DFT results

Q: What does r2SCAN with HSE06 band edges give for Al incorporated on the Ge sublattice (AlGe) in Ca$_2$GeSiN$_4$ (space group I-4) (in equilibrium with the phases into which the crystal would decompose)?
A: The formation energy for E$_F$ in the middle of the band gap is 0.53 eV.

Task: estimate the r2SCAN with HSE06 band edges result for Gd incorporated on the Bi sublattice (GdBi) in BiSb$_3$O$_9$ (space group P2$_1$/m) (in equilibrium with the phases into which the crystal would decompose).
Answer: formation energy for E$_F$ in the middle of the band gap 0.09 eV

Task: estimate the r2SCAN with HSE06 band edges result for S incorporated on the N sublattice (SN) in Sr$_2$NbN$_3$ (space group C2/c) (site 8f at 0.17 0.34 0.37, in the growth that favours it most).
Answer: formation energy for E$_F$ in the middle of the band gap 1.31 eV

Q: What does r2SCAN with HSE06 band edges give for Ti incorporated on the Nb sublattice (TiNb) in rubidium niobate (space group P4mm) (in the growth that favours it most)?
A: The formation energy for E$_F$ in the middle of the band gap is 0.43 eV.

Q: What does r2SCAN with HSE06 band edges give for Al incorporated on the Ge sublattice (AlGe) in γ-magnesium orthogermanate (in the growth that favours it most) (remark: further charges may be stable)?
A: The formation energy for E$_F$ in the middle of the band gap is 0.89 eV.

Q: What does r2SCAN with HSE06 band edges give for Nb incorporated on the Mo sublattice (NbMo) in LiInMo$_3$O$_8$ (space group P3m1) (in the growth that favours it most)?
A: The formation energy for E$_F$ in the middle of the band gap is 1.05 eV.

Q: What does r2SCAN with HSE06 band edges give for Nb incorporated on the Zr sublattice (NbZr) in Mg$_4$ZrN$_4$ (space group P-1) (in the growth that favours it most) (remark: further charges may be stable; Its formation energy is below zero at every Fermi level, so either the crystal takes up this defect in bulk, or a competing phase that would limit it isn't listed)?
A: The formation energy for E$_F$ in the middle of the band gap is -1.43 eV.

Task: estimate the r2SCAN+rVV10 with HSE06 band edges result for Mn incorporated on the In sublattice (MnIn) in CdInPS (space group R3m) (in the growth that favours it most) (remark: further charges may be stable).
Answer: formation energy for E$_F$ in the middle of the band gap 1.14 eV

Q: What does r2SCAN+rVV10 with HSE06 band edges give for a native F interstitial (F$_{\mathrm{i}}$) in TeOF$_2$ (space group P2$_1$) (in the growth that favours it most)?
A: The formation energy for E$_F$ in the middle of the band gap is 0.92 eV.

Q: What does r2SCAN with HSE06 band edges give for La incorporated on the Ba sublattice (LaBa) in BaSr$_2$AlO$_4$F (space group I4/mcm) (in the growth that favours it most) (remark: further charges may be stable)?
A: The formation energy for E$_F$ in the middle of the band gap is -0.25 eV.

Task: estimate the r2SCAN with HSE06 band edges result for Cl incorporated on the O sublattice (Cl$_{\mathrm{O}}$) in calcium pyrovanadate (space group C2/m) (site 2c at 0 0 0.5, in the growth that favours it most) (remark: further charges may be stable).
Answer: formation energy for E$_F$ in the middle of the band gap 0.57 eV

Q: What does r2SCAN with HSE06 band edges give for antisite Sc on the Al sublattice (ScAl) in Ba$_6$Sc$_2$Al$_4$O$_{15}$ (space group P2/c) (site 4g at 0.25 0.25 0.05, in the growth that favours it most) (remark: further charges may be stable)?
A: The formation energy for E$_F$ in the middle of the band gap is 0.48 eV.